- alpha-Ge, substitutional iron, at the measured lattice, charge -2, spin 2, about D2d symmetry, nucleus: Ge with 4 Ge at 2.43 to 2.45 Å, 6.17 Å from the atom with the most spin, mean of 4 alike: DD-PBE0 on HSE06 geometries (remark: the isotropic part lacks core polarization) isotropic hyperfine coupling A_iso of the ⁷³Ge nucleus -2.45 MHz, ⁷³Ge dipolar hyperfine constant T (A∥ = a_iso + 2T) -0.12 MHz
- wurtzite AlN (#186), substitutional rhenium impurity at the aluminum site, charge +3, spin 1/2, about Cs symmetry, nucleus: Al with 4 N at 1.84 to 1.98 Å, 3.22 Å from the atom with the most spin, mean of 2 alike: r²SCAN on HSE06 geometries (remark: the isotropic part lacks core polarization) isotropic hyperfine parameter a for ²⁷Al 20.7 MHz, axial part b of the aluminum-27 hyperfine interaction (A∥ = A_iso + 2b) 2.52 MHz
- beta-Ga2O3 (C2/m), Fe on Ga's site next to Hf on Ga's site, charge +1, spin 5/2, on the Ga site with 6 O at a mean 2.00 Å and the Ga site with 6 O at a mean 2.00 Å, about C1 symmetry, nucleus: O with 2 Ga at 1.84 to 1.95 Å and 1 Fe at 1.92 Å, 1.92 Å from the atom with the most spin: r²SCAN on HSE06 geometries (remark: in a test radical the isotropic part was over 25% off the all-electron value) isotropic part of the ¹⁷O hyperfine tensor -16.4 MHz, A_dip(¹⁷O) (A∥ = A_iso + 2A_dip) -2.61 MHz
- amorphous Al2O3 on amorphous InGaZn4O7, Zn atom (bonded to 2 O at 1.96 to 2.09 Å and 1 Ga at 2.38 Å; 1.7 Å from the defect's centre; 0.1 Å into the amorphous Al2O3 from the interface) at an O vacancy (charge 0; 1.0 Å into the amorphous InGaZn4O7 from the interface) in a stack: r²SCAN ΔSCF on HSE06 geometries (remark: atoms' shifts narrowly missed their lab check; one small model of the interface; includes a wider rearrangement of the stack; atoms move off their sites) Zn 2p binding energy shift with respect to the same atom without the defect 0.24 eV
- CHC(O)O* dissociation into CO2* and CH* on Pt(111): RPBE//rev-vdW-DF2 reaction barrier measured from the adsorbed reactant 0.73 eV
- clean α-Al2O3(0001) slab, surface O atom (bonded to Al, and to W of the adsorbate; 1.4 Å above the adsorbate-free surface's top heavy atom) beside reacted WOCl4 (split into Cl2OW (on Al and O) and 2 × Cl (on Al)), coverage 0.73 per nm²: r²SCAN+rVV10 (remark: other products may be lower) bond length d(O-Al) 1.93 Å, length of the O-W bond to the adsorbed species 1.76 Å
- NH2NH on Rh(211) in the presence of preadsorbed EtCp (1.7 ligands/nm²), 1.78 nm² cell: r²SCAN+rVV10//rev-vdW-DF2 (remark: the same calculation in rev-vdW-DF2 missed its lab check on clean surfaces; the slab's lower magnetic state isn't used) E_f (vs. NH3(g), H2(g)) 0.60 eV
- non-crystalline In–Ga–Zn oxide with [In]:[Ga]:[Zn] = 2:1:3, O atom (bonded to 1 In, 2 Ga and 1 Zn; 3.05 Å from the defect) at an O vacancy (charge 0; the missing O was bonded to 3 In; nearest metals In at 1.9 Å, In at 2.0 Å, In at 2.6 Å, Ga at 2.7 Å and Ga at 3.2 Å): HSE06 on r²SCAN geometries (remark: such values missed their lab check; a learned potential made the glass) ¹⁷O C_Q -2.22 MHz
- (101)-oriented α-cristobalite SiO2 with 4.9 single surface silanol groups per square nanometer, etch step (*O)SiF3 + ClF3(g) → *OClF2 + SiF4(g) (ClF3 breaking the last Si-O back bond; once the site has reacted with 2 HF), 1.63 nm² cell: rev-vdW-DF2//r²SCAN+rVV10 (remark: r2SCAN+rVV10 missed its lab check on barriers; a higher saddle may lie on the way; a lower path may exist; the saddle covers only a later part of the step; the saddle covers only part of the step) reverse activation energy relative to the adsorbed products 0.67 eV
- Cl transfer to the surface (AlCl3* → AlCl2* + Cl*) on the Al-terminated Al3Ti(110) slab with a preadsorbed I layer of 6.4 atoms nm⁻², 1.4 nm² cell: harmonic transition-state theory on optB88-vdW//rev-vdW-DF2 (remark: the same calculation in rev-vdW-DF2 missed its lab check on clean surfaces' barriers; the layer has a lower arrangement that the search missed; the saddle has no imaginary mode on a rigid slab; getting through the layer probably has a higher barrier; the saddle is mainly another motion than the bond's breaking; may be too fast, as any rise to the separated fragments isn't counted) base-10 logarithm of the reaction probability per incident gas molecule at 300 °C, if not blocked by the layer -11.2
- diamond cubic Si (Fd-3m), Zn on Si's site next to interstitial Cu, net spin 1 μB at charge 0 and 0 μB at charge -1: HISS (remark: this method missed its lab check) (−/0) CTL above the VBM 0.51 eV, (−/0) CTL below the CBM 0.92 eV
- single Mo atom adsorbed at a close-packed step of Al(100): r²SCAN+rVV10 (remark: this method missed its lab check on barriers; a lower site may have been missed; the adatom is metastable, as it's lower once it enters or rearranges the surface; it may sink or react before it hops; functionals disagree on its spin) Ea for step descent by hopping (initial state at the upper step edge) 1.505 eV, energy barrier for an adatom at the upper step edge to descend by exchange with a step-edge atom 0.053 eV
- amorphous oxide of Ga and Zn in the atomic ratio 1:5, O atom (bonded to 4 Zn; 3.06 Å from the defect) at an O vacancy holding one H (charge -1; as H on metal; the missing O was bonded to 4 Zn; nearest metals Zn at 1.6 Å, Zn at 1.8 Å, Zn at 1.8 Å, Zn at 2.5 Å and Zn at 3.4 Å): r2SCAN (remark: such values missed their lab check; a learned potential made the glass; metals trap two of the electrons, and in HSE06 such forms are almost never as stable as charge +1; the sign means little, as η is near 1) ¹⁷O C_Q 3.07 MHz, EFG asymmetry parameter η 0.92
- solid Mo(C5H8N2)(CO)5 (C5H8N2 has SMILES Cn1[c-][n+](C)cc1), molecular crystal, space group Cc, 4 formula units per primitive cell, hypothetical packing copied from the Cr analogue: PBE0-D4//rev-vdW-DF2 (remark: the same calculation in rev-vdW-DF2 missed its lab check on differences between like compounds; melting and decomposition are ignored; this method overstates metal-organics' vapor pressures, on average over tenfold) log10(p_vap/Pa) at 25 °C 0.5, log10(p_vap/Pa) at 75 °C 3.0, log10(p_vap/Pa) at 125 °C 4.8, T_sub at a vapor pressure of 1 Torr 329 K
- 4H-CSi (#186), substitutional nitrogen impurity at the carbon site next to a carbon-on-silicon antisite defect, 4H polytype, charge 0, spin 1/2, on the hexagonal site of C and the quasi-cubic site of Si, about Cs symmetry, nucleus: C with 4 Si at 1.88 to 1.90 Å, 4.41 Å from the atom with the most spin: HSE06 A(¹³C) principal value (smallest in magnitude) 15.8 MHz, intermediate-magnitude principal value of the ¹³C hyperfine tensor 16.0 MHz, largest-magnitude principal component of the carbon-13 HFC tensor 21.2 MHz, core contribution to A_iso(¹³C) -1.45 MHz
- single Cl atom inserted into amorphous Ti42C17N41, in one cell, at the most stable site, with nearby atoms Ti 2.58, Ti 2.86, Ti 2.87, N 2.95, Ti 3.05, Ti 3.17 Å away, without zero-point energy: r2SCAN (remark: not checked against measurements; a site's energy may be too low, if the glass itself settled; a most stable site has a host atom moved to another place, and a lower one may have been missed; a learned potential made the glass) solution energy per atom at the energetically most favourable site, relative to Cl2(g) -1.65 eV